Simulation summary

| crystal | case | method | remark | maximum Al-H bond length within the adsorbate [Å] |
|---|---|---|---|---|
| AlH2(Me-amd) adsorbed on Ni(111) | Me-amd: N,N'-dimethylacetamidinate | rev-vdW-DF2 | some starts fell apart, so it may be short-lived | 1.85 |
| AlH2(N(CH3)2) surface species on Al-terminated Al3Ta(110) | - | rev-vdW-DF2 | - | 1.78 |
| adsorbed AlH2(acac) on the mixed Al/Ni-terminated NiAl(110) surface | acac: acetylacetonate | rev-vdW-DF2 | - | 1.92 |